Calculated properties

- Cr on Mo's site beside O on S's site in free-standing monolayer 2H-MoS2: rev-vdW-DF2 (remark: its spin or shape changed in this method; a lower bound, as the guest's own compounds aren't counted; not checked against measurements) formation energy when neutral (Mo-rich, with Cr from bcc Cr and O from O2 gas) -1.87 eV, formation energy when neutral (S-rich, with Cr from bcc Cr and O from O2 gas) -3.20 eV
- Ag on Se's site in free-standing monolayer 2H-WSe2: DFT-HSE06 (remark: not checked against measurements) formation energy when neutral (from fcc Ag and solid Se) 3.45 eV
- S-site vacancy in a freestanding trigonal-prismatic (2H) WS₂ monolayer: r2SCAN+rVV10 (remark: not checked against measurements) formation energy when neutral (from α-S) 3.10 eV, formation energy when neutral (W-rich) 1.82 eV, formation energy when neutral (S-rich) 3.10 eV